At the DFT-r2SCAN level, a Ga atom (bonded to 4 O; 3.36 Å from the defect) at interstitial H (charge -1; as H on metal; nearest metals Zn at 1.7 Å, In at 1.9 Å, Zn at 2.6 Å, Zn at 3.4 Å and Ga at 3.4 Å) in InGaZnO₄ in the amorphous state (remark: not checked against measurements; a learned potential made the glass; usually not the lowest form at this charge; without the cell's charged background, about 0.2 eV higher per unit of positive charge; with the core hole its sign may differ) shows an initial-state chemical shift of the Ga 1s binding energy from its mean in the defect-free film of 0.20 eV and an initial-state Ga 1s core-level shift (CLS) from the same atom's binding energy in the pristine structure of 0.16 eV.